Task: estimate the r2SCAN+rVV10 result for Mg4InGa3Sb4Se4 (Pm, No. 6).
Answer: D_calc 4.49 g/cm³, energy relative to the most stable decomposition products 110 meV/atom and E_coh 3.29 eV/atom

Q: What does r2SCAN give for Y2Fe3Co (R-3m)?
A: The D_calc is 6.81 g/cm³, the energy relative to the most stable decomposition products is 41 meV/atom, the E_coh is 4.54 eV/atom and the total DOS at the Fermi energy is 0.29 per eV per atom.

Measurements on Bi2Al4O9 (Pbam) find a density of 6220 kg/m³.
Q: What does r2SCAN+rVV10 give for Bi2Al4O9 (Pbam)?
A: The D_calc is 6.28 g/cm³, the energy relative to the most stable decomposition products is -20 meV/atom and the E_coh is 5.76 eV/atom.

Q: What does r2SCAN give for GaGeSbO6 (P42nm, No. 102)?
A: The D_calc is 6.49 g/cm³, the energy relative to the most stable decomposition products is -2 meV/atom and the E_coh is 4.73 eV/atom.

Q: What does r2SCAN give for LuMgF5 (P21/c)?
A: The D_calc is 5.60 g/cm³, the energy relative to the most stable decomposition products is 76 meV/atom and the E_coh is 5.57 eV/atom.

In the lab, SnO2 (P42/mnm) shows a cohesive energy of 330 kcal/mol (atomization energy per formula unit). In the lab, SnO2 (cassiterite, P42/mnm) shows a density of 6.9 g/cm³ (average for mineral).
Q: What does r2SCAN+rVV10 give for SnO2 (Fd-3m, No. 227)?
A: The D_calc is 2.92 g/cm³, the energy relative to the most stable decomposition products is 639 meV/atom and the E_coh is 4.37 eV/atom.

Q: What does r2SCAN give for Cs3KRe2N6 (C2/m, No. 12)?
A: The D_calc is 5.40 g/cm³, the energy relative to the most stable decomposition products is 6 meV/atom and the E_coh is 4.37 eV/atom.

When SiO2 (P3221) is measured, the density is 2.65 g/cm³ (β-quartz (low-temperature, trigonal), 298 K) and the cohesive energy is 446 kcal/mol (quartz, 298 K).
Task: estimate the r2SCAN result for alpha-quartz SiO2 (P3221, No. 154).
Answer: D_calc 2.63 g/cm³, energy relative to the most stable decomposition products -351 meV/atom and E_coh 6.47 eV/atom

Task: estimate the r2SCAN result for Ru2TiSi (Fm-3m).
Answer: D_calc 8.72 g/cm³, energy relative to the most stable decomposition products -141 meV/atom and E_coh 6.45 eV/atom

Q: What does r2SCAN+rVV10 give for NaSnS2 (R-3m, No. 166)?
A: The D_calc is 3.95 g/cm³, the energy relative to the most stable decomposition products is 88 meV/atom, the E_coh is 3.52 eV/atom and the total DOS at the Fermi energy is 0.55 per eV per atom.

Q: What does r2SCAN give for Ba2YAlO5 (P21/m, No. 11)?
A: The D_calc is 5.41 g/cm³, the energy relative to the most stable decomposition products is -5 meV/atom and the E_coh is 6.24 eV/atom.

Task: estimate the r2SCAN+rVV10 result for Ca3Hg2Se3 (P4/mmm).
Answer: D_calc 6.06 g/cm³, energy relative to the most stable decomposition products 44 meV/atom, E_coh 3.74 eV/atom and total DOS at the Fermi energy 0.05 per eV per atom

Q: What does r2SCAN give for PbS2 (P-3m1, No. 164)?
A: The D_calc is 5.85 g/cm³ and the E_coh is 2.98 eV/atom.

Q: What does r2SCAN+U give for K2Ti4O9 (C2/c, No. 15)?
A: The D_calc is 3.43 g/cm³ and the energy relative to the most stable decomposition products is 20 meV/atom.

Q: What does r2SCAN give for ScW2C3 (P63/mmc, No. 194)?
A: The D_calc is 11.48 g/cm³, the energy relative to the most stable decomposition products is 14 meV/atom, the E_coh is 7.50 eV/atom and the total DOS at the Fermi energy is 0.38 per eV per atom.

Task: estimate the optB86b-vdW result for Ta2BS2 (P63/mmc, No. 194).
Answer: D_calc 8.73 g/cm³, energy relative to the most stable decomposition products 313 meV/atom and total DOS at the Fermi energy 0.38 per eV per atom